Relaxed structures from a DFT study of interstitial Ag at the Frank partial of interstitial type in Si (Fd-3m)

They can include metastable forms and reference structures, such as a clean host or a free molecule. Learned potentials proposed many of the starting structures, and made any amorphous part.

The defect in the dipole's cell (AgSi624, charge -1), relaxed in r2SCAN:
625
Lattice="20.0514 -20.3168 -0.0005 20.2121 20.3168 -0.0013 0 0 15.3992" pbc="T T T"
Si 25.349 -12.396 0.021
Si 18.631 -9.754 0.018
Si 14.097 -9.145 0.003
Si 20.883 -9.012 0.04
Si 14.129 -6.754 0.043
Si 25.564 6.772 0.043
Si 18.811 9.02 0.039
Si 25.599 9.163 0.003
Si 21.062 9.765 0.017
Si 14.347 12.398 0.022
Si 25.364 -10.053 0.06
Si 27.651 -9.525 0.104
Si 27.648 -7.144 0.125
Si 20.909 -6.661 0.081
Si 29.919 -6.582 0.149
Si 23.189 -5.977 0.104
Si 16.361 -5.887 0.068
Si 23.223 -3.602 0.146
Si 16.38 -3.509 0.119
Si 11.806 -2.8 0.12
Si 18.654 -2.735 0.13
Si 21.033 2.746 0.13
Si 27.884 2.831 0.125
Si 23.307 3.523 0.121
Si 16.453 3.608 0.142
Si 23.333 5.902 0.068
Si 16.5 5.983 0.101
Si 9.775 6.562 0.133
Si 18.78 6.669 0.08
Si 12.041 7.14 0.122
Si 12.043 9.52 0.108
Si 14.327 10.054 0.059
Si 29.933 -4.193 0.218
Si 25.505 -2.89 0.183
Si 18.707 -0.364 0.194
Si 20.978 0.375 0.195
Si 14.167 2.9 0.17
Si 9.755 4.165 0.178
Si 25.499 -0.47 0.29
Si 14.179 0.482 0.283
Si 11.921 -0.289 0.426
Si 27.747 0.325 0.483
Si 8.307 -1.34 1.471
Si 31.388 1.381 1.498
Si 6.02 -1.139 1.595
Si 33.735 -1.109 1.644
Si 33.672 1.153 1.587
Si 19.748 -19.146 1.747
Si 35.844 -1.947 1.73
Si 5.955 1.123 1.653
Si 3.845 1.954 1.736
Si 37.813 1.987 1.73
Si 22.101 18.344 1.73
Si 19.956 19.159 1.748
Si 17.547 -15.987 1.834
Si 6.408 -4.777 1.838
Si 8.522 -3.636 1.84
Si 31.167 3.675 1.849
Si 33.286 4.801 1.837
Si 22.148 16.001 1.832
Si 24.112 -16.063 1.868
Si 19.744 -15.2 1.852
Si 26.436 -13.253 1.945
Si 13.054 -13.188 1.867
Si 19.738 -12.868 1.897
Si 15.239 -12.217 1.887
Si 21.976 -12.145 1.919
Si 15.252 -9.858 1.925
Si 10.799 -9.559 1.891
Si 17.483 -9.012 1.947
Si 10.871 -7.188 1.886
Si 33.332 -4.731 1.892
Si 35.631 -4.248 1.864
Si 6.357 4.738 1.897
Si 28.822 7.213 1.887
Si 22.212 9.024 1.945
Si 28.898 9.583 1.89
Si 24.443 9.875 1.924
Si 17.72 12.152 1.919
Si 24.457 12.234 1.885
Si 19.957 12.878 1.895
Si 26.641 13.212 1.865
Si 13.255 13.258 1.942
Si 19.952 15.21 1.85
Si 28.737 -10.442 2.033
Si 21.998 -9.81 1.962
Si 24.276 -9.186 1.987
Si 24.298 -6.823 2.025
Si 17.507 -6.65 1.989
Si 12.976 -6.01 1.971
Si 19.769 -5.882 2.009
Si 12.975 -3.58 2.035
Si 26.709 3.599 2.041
Si 19.922 5.892 2.008
Si 26.719 6.03 1.972
Si 22.185 6.662 1.988
Si 15.391 6.828 2.023
Si 8.689 7.496 2.043
Si 15.418 9.191 1.986
Si 17.695 9.816 1.961
Si 10.956 10.435 2.038
Si 31.006 -7.506 2.055
Si 26.58 -6.207 2.052
Si 26.614 -3.801 2.089
Si 19.801 -3.519 2.052
Si 22.085 -2.792 2.074
Si 15.229 -2.723 2.051
Si 22.111 -0.417 2.128
Si 17.57 0.427 2.127
Si 24.458 2.737 2.052
Si 17.597 2.802 2.069
Si 10.791 3.158 2.138
Si 19.883 3.529 2.051
Si 13.07 3.803 2.085
Si 13.11 6.208 2.05
Si 28.891 -3.154 2.156
Si 15.308 -0.331 2.18
Si 24.371 0.346 2.187
Si 28.81 -0.715 2.447
Si 10.881 0.722 2.426
Si 8.83 -0.068 3.334
Si 30.86 0.084 3.34
Si 5.048 -1.934 3.543
Si 34.648 1.947 3.538
Si 32.53 -1.586 3.556
Si 2.894 -1.163 3.644
Si 36.803 1.174 3.64
Si 7.155 1.594 3.573
Si 20.762 -18.342 3.676
Si 36.845 -1.14 3.655
Si 2.847 1.152 3.661
Si 18.932 18.353 3.671
Si 20.822 -15.999 3.772
Si 23.041 -15.263 3.795
Si 16.448 -15.22 3.764
Si 16.406 -12.896 3.807
Si 23.068 -12.949 3.841
Si 18.624 -12.096 3.825
Si 11.944 -10.218 3.817
Si 9.72 -6.537 3.801
Si 5.203 -4.224 3.754
Si 9.747 -4.151 3.788
Si 32.247 -3.872 3.813
Si 7.442 3.88 3.819
Si 29.935 4.178 3.794
Si 34.488 4.238 3.75
Si 29.972 6.562 3.802
Si 32.094 7.737 3.795
Si 27.752 10.239 3.817
Si 21.071 12.106 3.824
Si 27.811 12.602 3.795
Si 23.287 12.91 3.806
Si 16.625 12.957 3.839
Si 23.246 15.233 3.763
Si 16.654 15.271 3.792
Si 18.872 16.01 3.769
Si 25.35 -12.394 3.871
Si 25.366 -10.051 3.91
Si 18.631 -9.754 3.868
Si 14.097 -9.145 3.853
Si 20.883 -9.011 3.89
Si 14.129 -6.754 3.893
Si 20.911 -6.661 3.93
Si 16.36 -5.888 3.918
Si 23.333 5.902 3.918
Si 18.78 6.668 3.929
Si 25.564 6.771 3.893
Si 18.811 9.019 3.888
Si 25.599 9.163 3.853
Si 21.062 9.765 3.867
Si 14.326 10.056 3.908
Si 14.344 12.4 3.867
Si 27.652 -9.523 3.954
Si 27.651 -7.141 3.973
Si 29.916 -6.56 3.988
Si 23.19 -5.976 3.952
Si 29.935 -4.162 4.038
Si 23.232 -3.601 3.993
Si 16.379 -3.509 3.97
Si 25.517 -2.892 4.021
Si 11.806 -2.8 3.97
Si 18.653 -2.735 3.981
Si 18.706 -0.364 4.045
Si 20.978 0.376 4.046
Si 21.033 2.746 3.98
Si 27.883 2.818 3.973
Si 14.167 2.9 4.019
Si 23.308 3.523 3.97
Si 16.453 3.608 3.991
Si 9.755 4.165 4.028
Si 16.5 5.982 3.95
Si 9.775 6.561 3.983
Si 12.041 7.141 3.973
Si 12.042 9.521 3.958
Si 25.505 -0.474 4.135
Si 14.178 0.482 4.132
Si 11.92 -0.288 4.275
Si 27.759 0.305 4.284
Si 8.308 -1.34 5.322
Si 31.384 1.362 5.32
Si 6.021 -1.139 5.447
Si 33.67 1.151 5.438
Si 33.743 -1.112 5.476
Si 5.955 1.123 5.503
Si 19.746 -19.146 5.594
Si 35.85 -1.946 5.581
Si 3.845 1.954 5.587
Si 37.811 1.985 5.575
Si 22.096 18.344 5.576
Si 19.949 19.158 5.589
Si 24.112 -16.062 5.717
Si 17.546 -15.989 5.682
Si 19.743 -15.201 5.701
Si 13.052 -13.193 5.715
Si 19.738 -12.869 5.746
Si 15.238 -12.219 5.736
Si 10.798 -9.56 5.741
Si 10.87 -7.189 5.737
Si 6.408 -4.776 5.688
Si 33.337 -4.734 5.737
Si 35.633 -4.246 5.713
Si 8.522 -3.636 5.69
Si 31.166 3.658 5.691
Si 6.357 4.739 5.747
Si 33.282 4.795 5.683
Si 28.822 7.21 5.737
Si 28.898 9.582 5.741
Si 24.456 12.235 5.735
Si 19.957 12.878 5.744
Si 26.64 13.213 5.715
Si 19.952 15.21 5.697
Si 22.148 16.001 5.681
Si 26.437 -13.253 5.795
Si 21.976 -12.145 5.769
Si 15.251 -9.86 5.775
Si 21.998 -9.809 5.811
Si 24.276 -9.185 5.836
Si 17.483 -9.012 5.796
Si 17.507 -6.65 5.839
Si 12.975 -6.01 5.821
Si 26.719 6.027 5.821
Si 22.184 6.663 5.838
Si 22.211 9.025 5.795
Si 15.418 9.19 5.833
Si 17.695 9.816 5.81
Si 24.443 9.875 5.774
Si 17.72 12.152 5.765
Si 13.256 13.257 5.791
Si 28.738 -10.441 5.882
Si 31.004 -7.495 5.895
Si 24.3 -6.823 5.873
Si 26.581 -6.205 5.899
Si 19.77 -5.882 5.859
Si 26.616 -3.798 5.934
Si 12.975 -3.58 5.885
Si 19.804 -3.519 5.901
Si 22.089 -2.792 5.92
Si 15.227 -2.723 5.901
Si 24.459 2.736 5.902
Si 17.596 2.803 5.919
Si 19.882 3.53 5.901
Si 26.711 3.597 5.886
Si 13.071 3.803 5.935
Si 19.921 5.893 5.858
Si 13.11 6.208 5.899
Si 15.391 6.827 5.871
Si 8.69 7.496 5.893
Si 10.955 10.442 5.884
Si 28.894 -3.15 5.993
Si 22.116 -0.417 5.977
Si 15.306 -0.331 6.03
Si 24.378 0.343 6.032
Si 17.569 0.428 5.976
Si 10.792 3.158 5.988
Si 28.799 -0.712 6.28
Si 10.881 0.722 6.276
Si 8.831 -0.068 7.184
Si 30.854 0.076 7.168
Si 5.043 -1.934 7.392
Si 32.524 -1.593 7.378
Si 7.155 1.595 7.423
Si 34.655 1.955 7.376
Si 20.759 -18.343 7.525
Si 2.888 -1.163 7.492
Si 36.858 -1.139 7.5
Si 2.845 1.151 7.51
Si 36.807 1.176 7.49
Si 18.942 18.353 7.52
Si 20.822 -15.999 7.621
Si 23.04 -15.263 7.645
Si 16.449 -15.218 7.613
Si 5.202 -4.224 7.604
Si 9.746 -4.15 7.639
Si 29.938 4.169 7.639
Si 34.489 4.244 7.598
Si 32.094 7.735 7.644
Si 27.811 12.603 7.645
Si 23.245 15.233 7.612
Si 16.66 15.269 7.636
Si 18.876 16.009 7.618
Si 16.407 -12.895 7.657
Si 23.068 -12.949 7.69
Si 25.35 -12.394 7.72
Si 18.625 -12.095 7.675
Si 11.944 -10.219 7.666
Si 18.632 -9.754 7.718
Si 14.096 -9.146 7.703
Si 20.884 -9.011 7.739
Si 14.128 -6.755 7.743
Si 9.72 -6.536 7.651
Si 32.248 -3.877 7.655
Si 7.442 3.88 7.669
Si 29.974 6.556 7.652
Si 25.563 6.772 7.74
Si 18.811 9.02 7.738
Si 25.599 9.164 7.702
Si 21.062 9.765 7.717
Si 27.751 10.241 7.665
Si 21.07 12.107 7.673
Si 14.348 12.394 7.712
Si 23.286 12.91 7.656
Si 16.628 12.955 7.688
Si 25.366 -10.051 7.759
Si 27.652 -9.523 7.803
Si 27.651 -7.141 7.819
Si 20.911 -6.66 7.78
Si 29.917 -6.56 7.834
Si 23.191 -5.975 7.801
Si 16.36 -5.888 7.767
Si 23.232 -3.6 7.841
Si 16.379 -3.509 7.819
Si 11.806 -2.8 7.82
Si 18.652 -2.735 7.828
Si 21.032 2.746 7.829
Si 27.881 2.818 7.821
Si 23.306 3.523 7.817
Si 16.453 3.609 7.841
Si 23.332 5.902 7.766
Si 16.5 5.983 7.8
Si 9.775 6.561 7.832
Si 18.78 6.669 7.779
Si 12.041 7.141 7.82
Si 12.043 9.521 7.802
Si 14.328 10.052 7.756
Si 29.934 -4.162 7.877
Si 25.517 -2.89 7.865
Si 18.705 -0.364 7.893
Si 20.976 0.376 7.892
Si 14.167 2.9 7.87
Si 9.755 4.165 7.878
Si 25.507 -0.472 7.984
Si 14.178 0.482 7.983
Si 11.921 -0.288 8.126
Si 27.763 0.307 8.129
Si 31.395 1.359 9.138
Si 8.306 -1.34 9.171
Si 6.018 -1.139 9.295
Si 33.774 -1.088 9.257
Si 33.678 1.171 9.283
Si 19.746 -19.146 9.445
Si 35.866 -1.95 9.427
Si 5.955 1.123 9.353
Si 3.844 1.953 9.436
Si 37.811 1.986 9.426
Si 22.097 18.344 9.428
Si 19.95 19.158 9.443
Si 17.547 -15.987 9.532
Si 6.407 -4.776 9.538
Si 8.521 -3.635 9.54
Si 31.164 3.655 9.543
Si 33.282 4.794 9.533
Si 19.951 15.211 9.549
Si 22.147 16.001 9.532
Si 24.111 -16.063 9.567
Si 19.744 -15.2 9.551
Si 26.436 -13.253 9.644
Si 13.052 -13.193 9.565
Si 19.738 -12.868 9.596
Si 15.238 -12.219 9.585
Si 21.976 -12.144 9.618
Si 15.251 -9.86 9.624
Si 10.798 -9.56 9.589
Si 17.483 -9.012 9.646
Si 10.871 -7.188 9.586
Si 33.354 -4.75 9.561
Si 35.644 -4.251 9.558
Si 6.357 4.738 9.597
Si 28.821 7.212 9.583
Si 22.211 9.025 9.645
Si 28.898 9.583 9.589
Si 24.443 9.875 9.624
Si 17.72 12.152 9.616
Si 24.456 12.234 9.585
Si 19.956 12.879 9.595
Si 13.263 13.245 9.638
Si 26.64 13.213 9.565
Si 28.738 -10.443 9.731
Si 21.999 -9.809 9.661
Si 24.277 -9.185 9.686
Si 31.01 -7.507 9.733
Si 24.301 -6.822 9.722
Si 17.507 -6.65 9.688
Si 26.583 -6.204 9.746
Si 12.976 -6.01 9.671
Si 19.769 -5.882 9.707
Si 12.975 -3.58 9.735
Si 19.801 -3.519 9.749
Si 24.456 2.739 9.749
Si 26.707 3.603 9.73
Si 19.922 5.893 9.708
Si 26.716 6.031 9.668
Si 13.11 6.209 9.749
Si 22.184 6.662 9.688
Si 15.391 6.828 9.722
Si 8.69 7.495 9.742
Si 15.418 9.191 9.685
Si 17.695 9.817 9.66
Si 10.956 10.433 9.73
Si 26.615 -3.796 9.778
Si 28.894 -3.147 9.833
Si 22.084 -2.792 9.765
Si 15.229 -2.723 9.751
Si 22.109 -0.417 9.824
Si 17.57 0.428 9.826
Si 17.597 2.803 9.769
Si 10.791 3.158 9.837
Si 19.883 3.529 9.75
Si 13.07 3.804 9.785
Si 15.308 -0.331 9.88
Si 24.368 0.347 9.873
Si 28.817 -0.692 10.136
Si 10.881 0.722 10.125
Si 8.83 -0.068 11.033
Si 30.891 0.112 11.032
Si 5.045 -1.934 11.242
Si 32.67 -1.585 11.22
Si 34.65 1.953 11.238
Si 2.89 -1.163 11.343
Si 36.804 1.177 11.34
Si 7.155 1.595 11.273
Si 20.76 -18.343 11.375
Si 36.851 -1.137 11.357
Si 2.845 1.151 11.36
Si 34.49 4.244 11.448
Si 18.937 18.354 11.371
Si 20.822 -15.999 11.471
Si 23.04 -15.264 11.495
Si 16.45 -15.219 11.462
Si 16.407 -12.895 11.506
Si 23.068 -12.95 11.54
Si 18.625 -12.095 11.524
Si 11.944 -10.218 11.515
Si 9.72 -6.537 11.501
Si 5.202 -4.224 11.454
Si 9.747 -4.151 11.488
Si 32.283 -3.895 11.489
Si 7.442 3.88 11.518
Si 29.935 4.176 11.488
Si 29.972 6.562 11.497
Si 32.094 7.737 11.493
Si 27.751 10.239 11.515
Si 21.07 12.106 11.524
Si 27.811 12.602 11.494
Si 23.287 12.91 11.506
Si 16.628 12.955 11.539
Si 23.245 15.233 11.463
Si 16.657 15.27 11.492
Si 18.874 16.01 11.469
Si 25.35 -12.395 11.57
Si 25.365 -10.052 11.608
Si 18.631 -9.754 11.567
Si 14.097 -9.145 11.552
Si 20.883 -9.012 11.588
Si 14.129 -6.754 11.592
Si 20.909 -6.661 11.629
Si 23.189 -5.977 11.649
Si 16.36 -5.888 11.617
Si 23.333 5.902 11.617
Si 18.78 6.669 11.629
Si 25.564 6.771 11.592
Si 18.811 9.02 11.589
Si 25.599 9.163 11.552
Si 21.062 9.765 11.567
Si 14.327 10.054 11.609
Si 14.347 12.398 11.569
Si 27.652 -9.526 11.653
Si 27.649 -7.143 11.668
Si 29.928 -6.607 11.686
Si 29.93 -4.217 11.698
Si 23.223 -3.601 11.687
Si 16.38 -3.509 11.669
Si 25.503 -2.883 11.698
Si 11.806 -2.8 11.67
Si 18.654 -2.734 11.679
Si 18.707 -0.364 11.744
Si 20.979 0.376 11.744
Si 21.033 2.746 11.68
Si 27.872 2.831 11.667
Si 14.167 2.9 11.719
Si 23.307 3.523 11.669
Si 16.453 3.608 11.691
Si 9.755 4.165 11.727
Si 16.5 5.983 11.65
Si 9.775 6.562 11.683
Si 12.041 7.141 11.671
Si 12.042 9.522 11.654
Si 25.492 -0.465 11.824
Si 14.179 0.482 11.832
Si 11.921 -0.289 11.975
Si 27.737 0.328 11.964
Ag 30.712 -1.88 12.857
Si 8.307 -1.34 13.021
Si 31.395 1.398 13.026
Si 6.019 -1.139 13.145
Si 33.678 1.163 13.145
Si 33.79 -1.097 13.202
Si 5.955 1.123 13.203
Si 19.746 -19.146 13.295
Si 35.886 -1.951 13.296
Si 3.845 1.954 13.286
Si 37.811 1.986 13.277
Si 22.095 18.344 13.277
Si 19.948 19.158 13.293
Si 24.112 -16.062 13.417
Si 17.545 -15.988 13.382
Si 19.743 -15.201 13.401
Si 13.055 -13.185 13.415
Si 19.737 -12.87 13.446
Si 15.24 -12.216 13.435
Si 10.799 -9.56 13.44
Si 10.871 -7.189 13.435
Si 6.408 -4.776 13.388
Si 33.341 -4.734 13.443
Si 35.638 -4.249 13.416
Si 8.522 -3.636 13.39
Si 31.173 3.688 13.39
Si 6.357 4.738 13.447
Si 33.291 4.806 13.384
Si 28.823 7.21 13.434
Si 28.898 9.582 13.439
Si 24.456 12.234 13.435
Si 19.956 12.879 13.445
Si 26.64 13.213 13.414
Si 19.951 15.211 13.4
Si 22.147 16.001 13.382
Si 26.436 -13.253 13.494
Si 21.974 -12.147 13.468
Si 15.252 -9.857 13.474
Si 21.995 -9.812 13.511
Si 24.273 -9.192 13.536
Si 17.484 -9.011 13.496
Si 17.508 -6.649 13.538
Si 12.976 -6.01 13.52
Si 26.719 6.03 13.522
Si 22.184 6.662 13.538
Si 22.211 9.025 13.495
Si 15.418 9.191 13.536
Si 17.695 9.817 13.51
Si 24.443 9.875 13.474
Si 17.72 12.152 13.468
Si 13.262 13.255 13.495
Si 28.738 -10.442 13.582
Si 31.012 -7.506 13.607
Si 24.29 -6.83 13.573
Si 26.572 -6.221 13.599
Si 19.77 -5.882 13.558
Si 26.538 -3.815 13.626
Si 12.975 -3.58 13.585
Si 19.803 -3.519 13.6
Si 22.088 -2.791 13.619
Si 15.229 -2.723 13.601
Si 24.458 2.739 13.602
Si 17.597 2.803 13.619
Si 19.883 3.529 13.601
Si 26.709 3.601 13.588
Si 13.07 3.804 13.635
Si 19.922 5.892 13.557
Si 13.11 6.209 13.599
Si 15.391 6.828 13.572
Si 8.69 7.496 13.592
Si 10.957 10.434 13.586
Si 28.814 -3.249 13.749
Si 22.115 -0.417 13.677
Si 15.307 -0.331 13.73
Si 24.377 0.346 13.731
Si 17.57 0.428 13.676
Si 10.792 3.158 13.687
Si 28.726 -0.664 13.997
Si 10.881 0.722 13.975
Si 8.831 -0.068 14.883
Si 30.834 0.145 14.894
Si 5.044 -1.934 15.092
Si 32.524 -1.562 15.1
Si 7.156 1.595 15.122
Si 34.655 1.955 15.092
Si 20.759 -18.343 15.225
Si 2.889 -1.163 15.193
Si 36.865 -1.136 15.22
Si 2.845 1.151 15.21
Si 36.808 1.178 15.193
Si 18.947 18.353 15.228
Si 20.821 -15.999 15.321
Si 23.04 -15.264 15.345
Si 16.449 -15.218 15.314
Si 5.202 -4.224 15.303
Si 9.747 -4.151 15.338
Si 29.944 4.18 15.342
Si 34.489 4.245 15.301
Si 32.095 7.738 15.344
Si 27.811 12.602 15.344
Si 23.245 15.233 15.312
Si 16.656 15.269 15.345
Si 18.873 16.009 15.321
Si 23.067 -12.95 15.39
Si 16.407 -12.895 15.357
Si 18.625 -12.095 15.375
Si 11.945 -10.217 15.366
Si 9.72 -6.537 15.351
Si 32.245 -3.864 15.362
Si 7.442 3.88 15.368
Si 29.974 6.565 15.352
Si 27.752 10.239 15.365
Si 21.07 12.106 15.374
Si 23.287 12.91 15.356
Si 16.628 12.955 15.39
